DFT results

Task: estimate the SevenNet-l3i5 (machine-learned potential) result for orthorhombic LiBaCaCuO4 (Pmm2, #25) (superlattice with 2/2 periodicity).
Answer: average volume per atom 13.9 Å³ per atom

Q: What does DFT-PBEsol give for monoclinic Ta5VPdAu (Pm, #6) (superlattice with 2/2 periodicity)?
A: The average volume per atom is 16.6 Å³ per atom.